DFT results

Crystal & System & Method & Remark & Minimum bond distance r$_{min}$(Ti–N) [Å] & Maximum bond distance r$_{max}$(Ti–N) [Å] & Surface–adsorbate Ti–O bond length [Å] \\
\hline
pristine TiN(100) & surface Ti atom (bonded to 5 N, and to O of the adsorbate; 0.2 Å above the adsorbate-free surface's top heavy atom) beside the adsorbed product of the step MoO2Cl2 → MoO2Cl* + Cl*, surface coverage 0.86 nm⁻² & r²SCAN+rVV10 & the product may have lower forms & 2.12 & 2.30 & 1.89 \\